DFT results

Formula; Symmetry; Functional; Minimum waveguide pitch (two guides, λ = 1550 nm) [nm]
Hg2CdSeS2; Cmc2_1; MPB, on r2SCAN+rVV10 with the gap of HSE06; 1212